At the rev-vdW-DF2 level, Nb_Mo in MoSi2(110) (tetragonal, Mo/Si termination, site depth 4.6 Å) (remark: this method missed its lab check on pure metals) shows a substitution energy (Nb taken from solid Nb, Mo returned to solid Mo) of 0.18 eV.

At the DFT (r2SCAN) level, Na at an Ni site in a-Ni60Nb40 (mean of the per-site values) (remark: not checked against measurements; a learned potential made the glass; only 2 sites gave a value) shows a substitution energy (against bulk Na and bulk Ni) of 3.24 eV.

At the hybrid DFT (HSE06) level, Rh on the Si site (RhSi) in 4H-SiC (4H polytype, charge -2, spin 3/2, on the hexagonal site of Si, about C3v symmetry, nucleus: C with 3 Si at 1.82 Å and 1 Rh at 2.07 Å, 2.07 Å from the atom with the most spin, mean of 3 alike) shows an isotropic ¹³C hyperfine coupling a of 3.46 MHz, an axial ¹³C hyperfine coupling b (A∥ = a + 2b) of 3.90 MHz, a net spin on the atom (in its Voronoi cell) of 0.179 electrons, a net s spin on the atom (in its PAW sphere) of 0.004 electrons and a net p spin on the atom (in its PAW sphere) of 0.072 electrons.

At the r2SCAN+rVV10 level, a parallel GaSe bilayer along the AbbA BccB → AbbA CaaC sliding path (compressive normal stress of 4 GPa across the layers, letters run bottom to top, capital letters denote anions) (remark: not checked against measurements; the shear stress is rough) shows a peak interlayer shear stress of 902 MPa.

At the LAK on r2SCAN geometries level, Mo-doped Zn2SnO4 (P4122) with 6.25% of the Sn sites substituted (7.7×10²⁰ cm⁻³) (periodic charge-neutral doping, pristine r2SCAN lattice constants, SOC not included) (remark: not checked against measurements; one dopant per cell can't show mixed charge states) shows a number of free carriers per dopant in the host's bands of 0.00.

According to ωB97M-V//ωB97X-D3(BJ), the gas-phase ligand exchange SnCl2 + HN(CH3)2 → Sn(N(CH3)2)Cl + HCl has a reaction enthalpy at 298 K of 72.6 kJ/mol, a Gibbs energy of reaction at 100 °C and 1 bar of 82.0 kJ/mol, a Gibbs energy of reaction at 200 °C and 1 bar of 84.4 kJ/mol, a Gibbs energy of reaction at 300 °C and 1 bar of 86.7 kJ/mol and a Gibbs energy of reaction at 400 °C and 1 bar of 88.8 kJ/mol.

According to RPBE, Al1 N1 Ti2 (P63/mmc, #194) (MAX phase, relaxed shear along [1-100] on (0001)) has a true shear stress (at 12.7% shear strain) of 11.0 GPa, a true shear stress (at 13.1% shear strain) of 11.0 GPa, a true shear stress (at 13.6% shear strain) of 10.8 GPa, a true shear stress (at 14% shear strain) of 10.5 GPa and a true shear stress (at 17.5% shear strain) of -0.44 GPa.

According to r2SCAN on r2SCAN+rVV10 geometries, an O atom (in ORu; bonded to Ru, and to 2 Ta of the surface) of reacted RuO4 (split into ORu (on Ta) and 3 × O (on Ta)) on clean Ta(110) surface (adsorbed at an areal density of 0.81/nm²) (remark: other products may be lower) has a Bader charge of O (ground state) of -1.09 e, a Bader charge of O (with the core hole, counting its charge) of -0.74 e and an adsorbate's gain of Bader electrons with the core hole (which overstates the charge transfer) of 0.74.

At the PBEsol on HSE06 geometries level, Ir on the Zr site (IrZr) in monoclinic ZrO2 (P21/c, #14) (charge +1, spin 1, about C1 symmetry, nucleus: Zr with 7 O at 2.04 to 2.27 Å, 3.21 Å from the atom with the most spin) (remark: not checked against measurements; the ground state is unsure) shows a quadrupole coupling eQVzz/h of ⁹¹Zr of 26.3 MHz.

According to HSE06 ΔSCF on r2SCAN+rVV10 geometries, a C atom (bonded to 3 H and N; one of 4 alike) of intact adsorbed Zr(NEtMe)4 on Al2O3 (amorphous, 7.2 surface OH per nm²) (adsorbed at an areal density of 0.45/nm²) (remark: not checked against measurements; one small patch, and a learned potential made the glass; the surface is metastable, as it has a lower form; at best metastable, as a reacted form is lower; a bond of the surface opens) has a core-level C 1s binding-energy shift (relative to C bonded to 3 H and N in gaseous Zr(NEtMe)4, a mean over 4 such atoms) of -0.24 eV.

At the harmonic transition-state theory on RPBE//rev-vdW-DF2 level, the reaction SiCl2OH* → SiClOH* + Cl* on Si-terminated Mo5Si3(110) shows a log10 of the forward rate constant in s⁻¹ (200 °C) of 9.3, a log10 of the forward rate constant in s⁻¹ (300 °C) of 10.0, a log10 of the forward rate constant in s⁻¹ (400 °C) of 10.5 and a log10 of the backward rate constant in s⁻¹ (300 °C, per site at unit coverages) of 5.1.

According to harmonic transition-state theory on RPBE//rev-vdW-DF2, the reaction N2H4* + Br* → NH2NH* + HBr* on Mo/N-terminated β-Mo2N(001) (remark: a lower minimum lies just before the saddle; no saddle, and the path may rise further) has a log10 of the forward rate constant in s⁻¹ (200 °C, per site at unit coverages) of -1.9, a log10 of the forward rate constant in s⁻¹ (300 °C, per site at unit coverages) of 0.9 and a log10 of the forward rate constant in s⁻¹ (400 °C, per site at unit coverages) of 2.9.

At the LAK on r2SCAN geometries level, a Ga atom (bonded to 4 O; 3.04 Å from the defect) at an O vacancy holding one H (charge +1; as H on metal; the missing O was bonded to 1 Ga and 2 Zn; nearest metals Zn at 1.7 Å, Zn at 2.0 Å, Ga at 2.9 Å, Ga at 3.0 Å and Ga at 3.4 Å) in amorphous Ga-Zn mixed oxide with a molar Ga-to-Zn ratio of 1:1 (remark: such values missed their lab check; a learned potential made the glass) shows a quadrupole coupling C_Q of ⁷¹Ga of 14.4 MHz.

According to binary-encounter-Bethe (BEB) theory on G0W0 levels//ωB97X-D3(BJ), gaseous Zr(NH2)(NMe2)2 (name: amidobis(dimethylamido)zirconium) (remark: not checked against measurements) has a total electron-impact ionization cross section at 50 eV of 25.7 Å², a total electron-impact ionization cross section at 70 eV of 26.7 Å², a total electron-impact ionization cross section at 100 eV of 25.7 Å², a total electron-impact ionization cross section at 200 eV of 20.2 Å², a total electron-impact ionization cross section at 500 eV of 11.8 Å² and a total electron-impact ionization cross section at 1000 eV of 7.10 Å².

At the DFT (r2SCAN) level, Fe migration by the vacancy mechanism in NbSi2 (P6222) (on Nb's site, paired with a vacancy of Nb) (remark: not checked against measurements; an upper bound; activation energies built on it missed their lab check) shows a migration barrier (in all three dimensions) of 4.77 eV and a top of the highest hop in which the guest moves (above the lowest guest-vacancy pair) of 4.30 eV.

According to hybrid DFT (HSE06), an oxygen divacancy (VO–VO) in beta-Ga2O3 (C2/m, #12) (charge +1, spin 1/2, on the O site with 3 Ga at a mean 1.91 Å and the O site with 3 Ga at a mean 1.87 Å, about C1 symmetry, nucleus: Ga with 2 O at 1.90 to 1.92 Å and 1 Ga at 2.56 Å, with the most spin) (remark: this charge is never the stable one; the isotropic part lacks core polarization) has a principal ⁶⁹Ga hyperfine value (smallest in size) of 240 MHz, a principal ⁶⁹Ga hyperfine value (middle in size) of 251 MHz and a principal ⁶⁹Ga hyperfine value (largest in size) of 447 MHz.

At the r2SCAN+rVV10 level, the band of the O-H stretch of weakly hydrogen-bonded OH bonded to Si (the higher in wavenumber of 2 such; 3 modes per cell) at the reacting site before the step O-H* + Si(nPr)(OMe)3 → O-Si(nPr)(OMe)2* + MeOH on (101) surface of α-cristobalite SiO2 with 4.9 Q³ silanols/nm² (1.6 nm² supercell) shows a mean length of the stretching bonds of 0.964 Å, a Cartesian force constant between the bond's two atoms (along the bond) of 48.9 eV/Å² and a hydrogen-bond length from H to O of 2.55 Å.

At the harmonic transition-state theory on optB88-vdW//rev-vdW-DF2 level, bond cleavage in SiH2Cl2* giving SiH2Cl* + Cl* on Si-terminated C54-TiSi2(111) after preadsorption of 15.4 F atoms nm⁻² (1.36 nm² surface supercell) (remark: the same calculation in rev-vdW-DF2 missed its lab check on clean surfaces' barriers; the surface itself rearranges; the layer rearranges into a lower form than its reference; the layer has a lower arrangement that the search missed; counts from the reactant's rearranged layer; may include a further rebuilding of the surface) shows a log10 of the forward rate constant in s⁻¹ (200 °C) of -6.3, a log10 of the forward rate constant in s⁻¹ (300 °C) of -3.3 and a log10 of the forward rate constant in s⁻¹ (400 °C) of -1.1.

At the ωB97X-D3(BJ) level, the gas-phase protolysis Ni(Me-amd)2 + HCOOH → Ni(Me-amd)(HCOO) + HMe-amd (HMe-amd: N,N'-dimethylacetamidine, Me-amd: N,N'-dimethylacetamidinate) shows a Ni-N distance (reacting bond in the first reactant) of 1.92 Å, a Ni-N Mayer bond order (reacting bond in the first reactant) of 1.21, a Hirshfeld charge on the Ni in the first reactant of 0.18 e, a H-O distance (reacting bond in the second reactant) of 0.97 Å and a H-O Mayer bond order (reacting bond in the second reactant) of 0.95.

According to RPBE on r2SCAN geometries, the O primary knock-on atom (PKA) in N2 O1 Si2 (sinoite-type, a > b > c, coordinated by 2 Si, 200-atom cell, T = 0 K, initial velocity along [-0.18 0.26 1], 61° from a bond vector toward a neighbor, aimed to miss the N atom 2.5 Å ahead by 1.3 Å, one run at a recoil energy of 18.8 eV) (remark: not checked against measurements) has a potential energy over the perfect crystal's (at the trajectory's highest frame) of 14.12 eV.

According to DFT (r2SCAN), Cr replacing Hf at the I_2 fault, (0001) plane, in Hf (P63/mmc, #194) (remark: this method missed its lab check) has a change in the fault energy per 1% of sites (estimated for a dilute random solution) of -8.4 mJ/m².

According to hybrid DFT (HSE06), a F–Zr defect pair (FO–ZrHf) in monoclinic HfO2 (charge 0, spin 1/2, on the O site with 3 Hf at a mean 2.08 Å, about C1 symmetry, nucleus: Zr with 6 O at 2.13 to 2.27 Å and 1 F at 2.22 Å, part of the defect and with the most spin) has a net spin on the atom (in its Voronoi cell) of 0.533 electrons, a net s spin on the atom (in its PAW sphere) of 0.042 electrons, a net p spin on the atom (in its PAW sphere) of -0.001 electrons, a net d spin on the atom (in its PAW sphere) of 0.408 electrons and a net f spin on the atom (in its PAW sphere) of 0.001 electrons.

At the harmonic transition-state theory on RPBE//rev-vdW-DF2 level, the elementary step Zn(C2H5)2* → Zn(C2H5)* + C2H5* on Ru(0001) at an O precoverage of 9.8 nm⁻² (1.02 nm² surface supercell) (remark: it may split as it lands; may be too fast, as any rise to the separated fragments isn't counted; the reactant is unbound in this method, so this means little) shows a log10 of the forward rate constant in s⁻¹ (200 °C) of 11.7, a log10 of the forward rate constant in s⁻¹ (300 °C) of 12.0 and a log10 of the forward rate constant in s⁻¹ (400 °C) of 12.1.

At the rev-vdW-DF2//r2SCAN+rVV10 level, the ligand transfer F* + Sn(acac)2 → acac* + SnF(acac), which hands acac to the added Hf atom (originally bonded to 6 F) on HfF4(100) with one added HfF4 unit (surface unit cell of 1.52 nm²) (remark: r2SCAN+rVV10 missed its lab check on barriers; a lower path may exist; a more strongly bound state lies off this path) shows an overall barrier (largest rise from any state to a later one, desorption included) of 1.22 eV.